Computed values

Task: estimate the HSE result for the (001) surface of Ag2P2O7 (No. 12) (a half-occupied layer of Ag termination above 2 O, from the bulk band edges).
Answer: ionization potential 8.21 eV

Task: estimate the r²SCAN result for the (10-11) surface of Sc9Mg3O2 (No. 164) (Sc3Mg3 termination above Sc6O2).
Answer: electron work function 3.16 eV

Task: estimate the r2SCAN+rVV10 result for the (103) surface of Ba2Sc2Bi2S (I4/mmm) (ending in Bi over Ba2Sc).
Answer: electron work function 3.22 eV

Q: What does DD-RSH-CAM give for Nb on W's site in Sr3W2O9 (C2/c) (remark: further charges may be stable)?
A: The (2+/1+) defect level above the top of the valence band is 1.40 eV, the (2+/1+) defect level below the bottom of the conduction band is 4.05 eV, the (1+/1-) defect level above the top of the valence band is 1.83 eV and the (1+/1-) defect level below the bottom of the conduction band is 3.63 eV.

Q: What does r2SCAN with HSE06 band edges give for Vac_O in KNaNdTaO5 (No. 129) (site 8j at 0.02 0.02 0.67, in the growth that favours it most) (remark: further charges may be stable)?
A: The defect formation enthalpy with the Fermi energy at midgap is -1.20 eV.

Task: estimate the r2SCAN+rVV10 with HSE06 band edges result for F_Te in SbAsTeSe2 (No. 160) (in the growth that favours it most) (remark: further charges may be stable).
Answer: defect formation energy ΔH_D,q (q = +1, E_F = E_V) 0.96 eV and defect formation energy ΔH_D,q (q = -1, E_F = E_V) 1.92 eV

Task: estimate the r²SCAN result for the (101) surface of niobium(III) nitride (No. 109) (N termination above Nb).
Answer: average surface formation energy 3.04 J/m^2 and directionally averaged mean tensile surface stress f 1.5 N/m

Q: What does r²SCAN give for the (0001) surface of D019 WCo3 (WCo3 termination above WCo3)?
A: The E_surf is 2.81 J/m^2.

Task: estimate the r²SCAN result for the (001) surface of Sr2MgTeO6 (No. 12) (a half-occupied layer of Mg termination above O, from the bulk band edges).
Answer: ionization potential 4.59 eV

Q: What does r²SCAN give for Zr5Ga2C3 (No. 166)?
A: The formation energy from the elements is -0.88 eV per atom.

Task: estimate the r²SCAN result for the (10-10) surface of YAl3C3 (P63/mmc) (ending in Al2C (out of Al3C3) over AlC2 (out of Al3C3) and 2 Y, from the bulk band edges).
Answer: ionization potential 3.73 eV

Task: estimate the HSE result for the (011) surface of BaAgP3O9 (No. 19) (BaO termination above O, from the bulk band edges).
Answer: ionization potential 6.46 eV

Task: estimate the HSE result for a disordered solid solution of AlN1−xSbx (x = 0.033) (No. 186).
Answer: calculated band gap 3.51 eV

Q: What does r²SCAN give for the (103) surface of La3AgZn2 (P4/mmm) (ending in La3AgZn2 over La3AgZn2)?
A: The direction-averaged surface stress (tensile positive) is 0.7 N/m.

Task: estimate the r2SCAN+rVV10 with HSE06 band edges result for Al_Si in AgCuZnSiTe4 (No. 82) (in the growth that favours it most).
Answer: defect formation energy ΔH_D,q (q = 0, E_F = E_V) 0.46 eV and defect formation energy ΔH_D,q (q = -1, E_F = E_V) 0.50 eV

Task: estimate the HSE result for a La_Hf-Si_Hf pair in hafnon (hafnium(IV) silicate) (remark: the host may rearrange around La_Hf–Si_Hf(+1)).
Answer: binding energy of the complex (La_Hf^{0} + Si_Hf^{1+} -> (La_Hf-Si_Hf)^{1+}, positive if bound) 1.05 eV